Relaxed structures from a DFT study of SiH2Cl2 adsorbed on Si-terminated TaSi2(10-12) precovered with 15.7 F per nm²

They can include metastable forms and reference structures, such as a clean host or a free molecule. Learned potentials proposed many of the starting structures, and made any amorphous part.

A slab (Cl2F24H2Si61Ta27), relaxed in rev-vdW-DF2 with the first 45 atoms held:
116
Lattice="14.3049 0 0 -4.6427 10.6756 0 0 0 27.5" pbc="T T F"
Si 10.787 1.638 6
Si 6.519 2.264 6.038
Si -0.298 5.197 6
Si 9.74 5.822 6.038
Si 2.923 8.755 6
Si -1.344 9.381 6.038
Si 13.721 0.529 6.488
Si 2.636 4.087 6.488
Si 5.857 7.646 6.488
Ta 8.317 0.564 6.88
Si 4.068 1.101 6.86
Ta 11.538 4.123 6.88
Si 7.289 4.66 6.86
Ta 0.454 7.681 6.88
Si 10.509 8.218 6.86
Ta 0.257 3.004 7.31
Ta 3.478 6.563 7.31
Ta 6.698 10.121 7.31
Ta 1.67 0.107 7.74
Ta 4.891 3.665 7.74
Ta 8.112 7.224 7.74
Si 9.069 3.049 7.759
Si -2.015 6.607 7.759
Si 1.205 10.166 7.759
Si 12.182 1.921 8.132
Si 1.098 5.48 8.132
Si 4.319 9.038 8.132
Si 6.761 2.045 8.581
Si 2.493 2.671 8.62
Si 9.981 5.604 8.581
Si 5.714 6.229 8.62
Si -1.103 9.162 8.581
Si 8.935 9.788 8.62
Si 9.695 0.936 9.069
Si -1.389 4.494 9.069
Si 1.831 8.053 9.069
Si 0.042 1.508 9.442
Si 3.263 5.067 9.442
Si 6.483 8.625 9.442
Ta 4.291 0.971 9.461
Ta 7.512 4.53 9.461
Ta 10.733 8.088 9.461
Ta 10.536 3.411 9.891
Ta -0.548 6.97 9.891
Ta 2.672 10.528 9.891
Ta 11.936 0.544 10.325
Ta 0.859 4.096 10.342
Si 8.272 6.976 10.31
Si -2.805 10.59 10.297
Si 5.016 3.435 10.365
Ta 4.08 7.668 10.365
Si 8.175 2.308 10.722
Si 11.4 5.876 10.716
Si 0.325 9.444 10.7
Si 6.034 6.021 11.076
Si 9.159 9.638 11.155
Si 2.768 2.508 11.303
Si 12.749 3.127 11.278
Si 1.683 6.682 11.322
Si 4.94 10.192 11.257
Si 5.697 1.337 11.619
Si -2.182 8.483 11.636
Si 8.882 4.867 11.709
Ta 0.348 1.439 11.928
Ta 3.584 5.027 12.024
Ta 6.784 8.44 12.003
Si -0.797 5.55 12.137
Si 2.379 9.085 12.109
Si 10.285 2.013 12.194
Ta 3.365 0.187 12.327
Ta 9.797 7.422 12.338
Ta 6.562 3.756 12.384
Ta 7.918 0.817 12.836
Ta 11.127 4.525 12.909
Ta 0 8.083 12.868
Si 12.363 0.84 13.012
Si 4.328 7.501 12.997
Si 1.267 4.508 13.098
Si -3.765 9.972 13.248
Si 6.061 5.97 13.448
F 0.758 2.899 13.613
F 8.123 7.627 13.558
F 7.151 9.935 13.596
Si 8.328 3.033 14.179
F 5.37 2.907 14.257
F 3.864 0.636 14.44
Si 4.077 3.984 14.353
F 9.695 4 14.541
F 6.426 0.404 14.599
F 12.277 3.428 14.624
Si 11.106 7.241 14.552
Si 0.419 10.099 14.58
F 4.325 10.404 14.577
F -1.66 7.906 14.655
F 11.618 5.658 14.784
F 0.802 7.153 14.754
Si 4.226 8.772 14.93
F -3.894 9.988 14.88
Si 12.194 1.846 15.094
F 3.028 3.07 15.169
Si 0.933 5.541 15.188
F 4.642 4.942 15.541
F 7.82 2.978 15.715
F 2.917 8.702 15.834
F 10.851 1.726 15.94
H 7.9 5.946 15.932
F 5.473 8.556 15.891
F 10.516 7.519 16.005
F 13.407 1.698 16.103
F -0.364 5.256 16.056
F 0.266 9.78 16.132
F 2.138 5.623 16.216
Si 7.931 5.752 17.408
Cl 9.704 4.84 17.91
H 6.807 4.92 17.893
Cl 7.816 7.604 18.282

A slab (Cl2F24H2Si61Ta27), relaxed in rev-vdW-DF2 with the first 45 atoms held:
116
Lattice="14.3049 0 0 -4.6427 10.6756 0 0 0 27.5" pbc="T T F"
Si 10.787 1.638 6
Si 6.519 2.264 6.038
Si -0.298 5.197 6
Si 9.74 5.822 6.038
Si 2.923 8.755 6
Si -1.344 9.381 6.038
Si 13.721 0.529 6.488
Si 2.636 4.087 6.488
Si 5.857 7.646 6.488
Ta 8.317 0.564 6.88
Si 4.068 1.101 6.86
Ta 11.538 4.123 6.88
Si 7.289 4.66 6.86
Ta 0.454 7.681 6.88
Si 10.509 8.218 6.86
Ta 0.257 3.004 7.31
Ta 3.478 6.563 7.31
Ta 6.698 10.121 7.31
Ta 1.67 0.107 7.74
Ta 4.891 3.665 7.74
Ta 8.112 7.224 7.74
Si 9.069 3.049 7.759
Si -2.015 6.607 7.759
Si 1.205 10.166 7.759
Si 12.182 1.921 8.132
Si 1.098 5.48 8.132
Si 4.319 9.038 8.132
Si 6.761 2.045 8.581
Si 2.493 2.671 8.62
Si 9.981 5.604 8.581
Si 5.714 6.229 8.62
Si -1.103 9.162 8.581
Si 8.935 9.788 8.62
Si 9.695 0.936 9.069
Si -1.389 4.494 9.069
Si 1.831 8.053 9.069
Si 0.042 1.508 9.442
Si 3.263 5.067 9.442
Si 6.483 8.625 9.442
Ta 4.291 0.971 9.461
Ta 7.512 4.53 9.461
Ta 10.733 8.088 9.461
Ta 10.536 3.411 9.891
Ta -0.548 6.97 9.891
Ta 2.672 10.528 9.891
Ta 11.95 0.53 10.32
Ta 0.86 4.083 10.334
Si 8.287 7.014 10.33
Si -2.811 10.573 10.304
Si 5.017 3.443 10.358
Ta 4.083 7.663 10.357
Si 8.173 2.309 10.693
Si 11.414 5.889 10.728
Si 0.316 9.444 10.701
Si 6.038 6.028 11.073
Si 9.189 9.633 11.185
Si 4.937 10.178 11.248
Si 2.775 2.508 11.311
Si 12.763 3.143 11.337
Si 1.697 6.667 11.315
Si 5.663 1.339 11.613
Si 8.868 4.894 11.61
Si -2.219 8.458 11.678
Ta 0.349 1.446 11.924
Ta 3.61 5.026 12.028
Ta 6.798 8.466 12.021
Si 10.335 1.971 12.141
Si -0.726 5.504 12.093
Si 2.39 9.057 12.09
Ta 3.348 0.183 12.335
Ta 6.565 3.743 12.374
Ta 9.791 7.386 12.473
Ta 7.888 0.814 12.788
Ta 11.033 4.6 12.893
Ta 0.01 8.074 12.858
Si 4.354 7.516 12.998
Si 12.38 0.961 13.08
Si 1.312 4.503 13.113
Si -3.752 10.02 13.275
Si 6.122 5.995 13.435
F 0.79 2.905 13.618
Si 8.771 3.135 13.609
F 8.112 7.826 13.623
F 7.116 10.058 13.587
F 9.637 5.762 14.113
F 5.495 2.96 14.299
Si 4.152 3.997 14.355
F 6.46 0.459 14.549
F 3.892 0.637 14.45
F -2.286 5.826 14.536
Si 0.469 10.122 14.532
F 4.316 10.457 14.535
Si -3.005 7.358 14.589
F 0.823 7.138 14.746
F -1.512 8.128 14.693
F 11.664 3.49 14.874
Si 4.276 8.822 14.914
F -4.04 9.979 14.89
Si 12.134 1.937 15.188
F 3.12 3.06 15.166
F 8.969 3.342 15.21
Si 0.987 5.534 15.207
F 4.682 4.974 15.542
F 2.984 8.736 15.84
F 5.549 8.659 15.847
F -0.845 2.12 16.037
H 7.5 5.958 15.986
F 11.013 1.342 16.14
F -0.28 5.224 16.11
F 10.822 7.441 16.101
F 0.373 9.784 16.085
F 2.211 5.653 16.208
H 6.877 3.876 17.167
Si 7.415 5.25 17.292
Cl 9.3 5.151 18.101
Cl 6.177 6.339 18.516

A slab (Cl2F24H2Si61Ta27), relaxed in rev-vdW-DF2 with the first 45 atoms held:
116
Lattice="14.3049 0 0 -4.6427 10.6756 0 0 0 27.5" pbc="T T F"
Si 10.787 1.638 6
Si 6.519 2.264 6.038
Si -0.298 5.197 6
Si 9.74 5.822 6.038
Si 2.923 8.755 6
Si -1.344 9.381 6.038
Si 13.721 0.529 6.488
Si 2.636 4.087 6.488
Si 5.857 7.646 6.488
Ta 8.317 0.564 6.88
Si 4.068 1.101 6.86
Ta 11.538 4.123 6.88
Si 7.289 4.66 6.86
Ta 0.454 7.681 6.88
Si 10.509 8.218 6.86
Ta 0.257 3.004 7.31
Ta 3.478 6.563 7.31
Ta 6.698 10.121 7.31
Ta 1.67 0.107 7.74
Ta 4.891 3.665 7.74
Ta 8.112 7.224 7.74
Si 9.069 3.049 7.759
Si -2.015 6.607 7.759
Si 1.205 10.166 7.759
Si 12.182 1.921 8.132
Si 1.098 5.48 8.132
Si 4.319 9.038 8.132
Si 6.761 2.045 8.581
Si 2.493 2.671 8.62
Si 9.982 5.604 8.581
Si 5.714 6.229 8.62
Si -1.103 9.162 8.581
Si 8.935 9.788 8.62
Si 9.695 0.936 9.069
Si -1.389 4.494 9.069
Si 1.831 8.053 9.069
Si 0.042 1.508 9.442
Si 3.263 5.067 9.442
Si 6.483 8.625 9.442
Ta 4.291 0.971 9.461
Ta 7.512 4.53 9.461
Ta 10.733 8.088 9.461
Ta 10.536 3.411 9.891
Ta -0.548 6.97 9.891
Ta 2.672 10.528 9.891
Ta 11.926 0.512 10.283
Si 5.026 3.439 10.344
Ta 0.848 4.08 10.287
Ta 4.093 7.653 10.302
Si 8.28 7.019 10.351
Si -2.824 10.555 10.353
Si 8.175 2.358 10.734
Si 11.35 5.887 10.725
Si 0.295 9.459 10.694
Si 2.752 2.476 11.193
Si 12.806 3.074 11.249
Si 5.95 6.04 11.173
Si 1.738 6.663 11.187
Si 9.185 9.612 11.194
Si 4.928 10.238 11.252
Si 8.92 4.929 11.617
Si 5.675 1.377 11.692
Si -2.228 8.48 11.654
Ta 6.776 8.517 11.923
Ta 0.343 1.381 11.979
Ta 3.551 4.931 11.984
Si 10.348 1.884 12.076
Si -0.85 5.435 12.107
Si 2.467 9.007 12.098
Ta 3.341 0.217 12.4
Ta 6.637 3.853 12.396
Ta 9.771 7.364 12.421
Ta 11.137 4.369 12.845
Ta 0.083 7.981 12.784
Ta 7.907 0.978 12.883
Si 1.216 4.51 12.905
Si 12.39 0.879 13.015
Si 4.508 8.036 13
Si 7.116 6.388 13.509
F 0.803 2.979 13.607
F 4.002 6.46 13.55
F 7.258 10.009 13.597
Si 1.022 10.267 13.635
Si -3.851 10.566 14.039
F 3.444 1.789 14.093
Si 3.904 3.418 14.065
F 9.88 8.982 14.14
Si -2.694 6.516 14.171
F 8.677 6.609 14.254
F -2.229 10.149 14.343
F -1.386 7.591 14.417
F 5.497 3.128 14.475
Si 8.037 3.637 14.521
F 9.631 4.151 14.522
Si 4.102 9.827 14.589
F 12.164 1.47 14.75
Si 1.202 6.662 14.781
F 8.336 1.998 14.869
F 6.291 6.45 14.915
Si 12.17 3.264 15.048
F 5.613 0.222 15.134
F 0.412 0.421 15.495
F 3.308 3.852 15.48
F 5.397 10.101 15.508
F 2.56 6.561 15.595
F -0.666 3.375 15.654
F 11.135 6.559 15.706
F 3.069 9.195 15.662
F 0.163 5.98 15.795
H 7.789 8.717 15.843
F 7.613 4.115 15.977
F 11.226 3.185 16.331
Si 7.48 8.607 17.286
H 6.109 8.12 17.562
Cl 8.825 7.288 18.106
Cl 7.711 10.472 18.119

A slab (F24Si60Ta27), relaxed in rev-vdW-DF2 with the first 45 atoms held:
111
Lattice="14.3049 0 0 -4.6427 10.6756 0 0 0 27.5" pbc="T T F"
Si 10.787 1.638 6
Si 6.519 2.264 6.038
Si -0.298 5.197 6
Si 9.74 5.822 6.038
Si 2.923 8.755 6
Si -1.344 9.381 6.038
Si 13.721 0.529 6.488
Si 2.636 4.087 6.488
Si 5.857 7.646 6.488
Ta 8.317 0.564 6.88
Si 4.068 1.101 6.86
Ta 11.538 4.123 6.88
Si 7.289 4.66 6.86
Ta 0.454 7.681 6.88
Si 10.509 8.218 6.86
Ta 0.257 3.004 7.31
Ta 3.478 6.563 7.31
Ta 6.698 10.121 7.31
Ta 1.67 0.107 7.74
Ta 4.891 3.665 7.74
Ta 8.112 7.224 7.74
Si 9.069 3.049 7.759
Si -2.015 6.607 7.759
Si 1.205 10.166 7.759
Si 12.182 1.921 8.132
Si 1.098 5.48 8.132
Si 4.319 9.038 8.132
Si 6.761 2.045 8.581
Si 2.493 2.671 8.62
Si 9.981 5.604 8.581
Si 5.714 6.229 8.62
Si -1.103 9.162 8.581
Si 8.935 9.788 8.62
Si 9.695 0.936 9.069
Si -1.389 4.494 9.069
Si 1.831 8.053 9.069
Si 0.042 1.508 9.442
Si 3.263 5.067 9.442
Si 6.483 8.625 9.442
Ta 4.291 0.971 9.461
Ta 7.512 4.53 9.461
Ta 10.733 8.088 9.461
Ta 10.536 3.411 9.891
Ta -0.548 6.97 9.891
Ta 2.672 10.528 9.891
Ta 11.936 0.544 10.325
Ta 0.859 4.096 10.342
Si 8.272 6.975 10.31
Si -2.805 10.589 10.296
Si 5.018 3.436 10.366
Ta 4.08 7.668 10.365
Si 8.175 2.308 10.722
Si 11.4 5.877 10.715
Si 0.325 9.444 10.7
Si 6.034 6.021 11.077
Si 9.159 9.637 11.155
Si 2.768 2.508 11.302
Si 12.749 3.127 11.277
Si 1.683 6.683 11.322
Si 4.939 10.193 11.258
Si 5.697 1.337 11.619
Si -2.182 8.483 11.638
Si 8.883 4.866 11.708
Ta 0.348 1.438 11.928
Ta 3.583 5.028 12.022
Ta 6.784 8.439 12.002
Si -0.797 5.551 12.136
Si 2.379 9.086 12.11
Si 10.282 2.014 12.196
Ta 3.365 0.187 12.326
Ta 9.796 7.421 12.338
Ta 6.563 3.756 12.389
Ta 7.917 0.819 12.837
Ta 11.127 4.525 12.906
Ta 0 8.083 12.868
Si 12.362 0.837 13.007
Si 4.327 7.506 12.997
Si 1.267 4.51 13.098
Si -3.763 9.97 13.246
Si 6.051 5.969 13.45
F 0.755 2.901 13.612
F 8.121 7.624 13.557
F 7.152 9.934 13.596
Si 8.331 3.038 14.19
F 5.367 2.907 14.256
Si 4.069 3.978 14.35
F 3.863 0.634 14.44
F 9.697 4.011 14.546
F 6.425 0.405 14.597
F 12.283 3.428 14.62
Si 11.099 7.238 14.557
Si 0.418 10.098 14.58
F 4.323 10.409 14.577
F -1.673 7.912 14.665
F 11.627 5.657 14.776
F 0.793 7.153 14.757
Si 4.228 8.777 14.932
F -3.888 9.976 14.879
Si 12.201 1.845 15.087
F 3.02 3.06 15.163
Si 0.93 5.54 15.19
F 4.622 4.942 15.534
F 7.846 2.956 15.726
F 2.918 8.704 15.835
F 10.862 1.729 15.942
F 5.475 8.571 15.896
F 10.499 7.484 16.012
F 13.417 1.694 16.092
F -0.365 5.249 16.058
F 0.268 9.78 16.133
F 2.132 5.627 16.221
